Simulation summary

Compound & System & Method & Remark & Out-of-plane electric field in the film (negative if it opposes the polarization) [MV/cm] \\
\hline
T-phase (P4mm) BaTiO$_{3}$ (001) layer between two grounded Ir (001) contacts & 16 cation planes thick, ending in TiO2 below and BaO above, fcc Ir strained to fit the film, abrupt single-domain model, polarized away from the top interface & r2SCAN+rVV10 & not checked against measurements; carriers spilled into the film in r2SCAN+rVV10, so barriers and fields reflect a pinned band edge, not the interface & -0.5 \\